Simulation summary

DFT-HSE06 gives LaInF4 in C2/c a calculated smallest direct gap of 4.051 eV.